Crystal  System  Theory  Remark  Result
B4 ZnO  Sn on the Zn site, charge +1, spin 1/2, about C3v symmetry  r2SCAN on HSE06 geometries  probably depends on the cell's size  net spin on all the O atoms 0.60 electrons; net spin on all the Sn atoms 0.13 electrons; net spin on all the Zn atoms 0.27 electrons
4H-SiC (P63mc) with As on 2.78% of the C sites (1.3×10²¹ cm⁻³)  periodic array of neutral dopants, site beside 4 Si (hexagonal), at the undoped r2SCAN lattice, site symmetry 3m, no spin-orbit coupling  r2SCAN meta-GGA  the same calculation in HSE06 missed its lab check; another form is close in energy, and other methods may prefer it  theoretical change in the band gap on doping (between the host-like band edges) -0.225 eV
4H-SiC  Rh on the C site, 4H polytype, quasi-cubic (k) C site, charge +1, no free-carrier scattering, averaged over directions  r2SCAN + T-matrix and Boltzmann transport  this method missed its lab check on dopants that give free carriers; the defect's scattering is probably a little low  threshold defect concentration (lowering the lattice thermal conductivity at 300 K by 10%) 1.3e+18 cm⁻³; threshold defect concentration (lowering the lattice thermal conductivity at 300 K by 50%) 3e+19 cm⁻³
amorphous 2:1:1 indium-gallium-zinc oxide  O atom (bonded to 2 In and 1 Ga; 3.18 Å from the defect) at an O vacancy (charge +2; the missing O was bonded to 1 In, 1 Ga and 1 Zn; nearest metals Ga at 2.1 Å, Zn at 2.1 Å, In at 2.3 Å, In at 3.7 Å and In at 3.8 Å)  HSE06 on r2SCAN geometries  such values missed their lab check; a learned potential made the glass  quadrupole coupling C_Q of ¹⁷O 5.87 MHz
otherwise clean Si(001)-(2×1) surface  reaction CH2* → CH* + H* (decomposition of an adsorbed fragment; the group's H moves to a surface Si atom that is bonded to its site) bridging neighbouring atoms of two dimers in one row (Si and Si), 2.36 nm² cell  HSE06-D3(BJ)//r2SCAN+rVV10  r2SCAN+rVV10 missed its lab check on barriers; a state with two lone dangling bonds may have a lower, spin-polarized form  activation barrier 2.25 eV; reverse barrier 1.26 eV
interstitial O in amorphous InGaZnO4 (cooled at 270 K/ps)  at a site where it rests at charge 0 as a peroxide ion, with O bonded to Zn at 2.02 Å, Ga at 2.06 Å, and O bonded to Ga at 1.98 Å, Zn at 2.03 Å  HISS  a learned potential made the glass; not checked against measurements, and a related check on crystals missed; a single hole may be bound too weakly; one site in one model; includes a lasting rearrangement of the glass  effective correlation energy U -0.27 eV
gaseous SiMe2(OSiMe3)2  name: octamethyltrisiloxane  r2SCAN-D4//ωB97X-D3(BJ)  -  adiabatic ionization energy 8.64 eV
amorphous In-Ga oxide (In:Ga = 2:1)  In atom (neighbours O at 2.09, 2.10, 2.10, 2.18 and 2.24 Å; nearest metal Ga at 3.06 Å; 2.33 Å from the defect) at an O vacancy (charge +1; the missing O was bonded to 3 In; nearest metals In at 1.9 Å, In at 2.1 Å, In at 2.3 Å, In at 3.4 Å and In at 3.4 Å)  r2SCAN meta-GGA  a learned potential made the glass; this form is never the stable one in HSE06  net s spin on the atom (in its PAW sphere) 0.003 electrons; net p spin on the atom (in its PAW sphere) 0.000 electrons; net d spin on the atom (in its PAW sphere) 0.001 electrons